According to r2SCAN, a sheet of TiMoSe₂Te₂ (remark: doubtful) has a workfunction of 5.00 eV.

At the revPBE level, EuTlSSe [#160] (using the YbTlSSe cell parameters) shows an average band velocity magnitude at EF of 1.856 10⁵ m/s and a largest single-site spin moment (m_max) of 6.447 μB.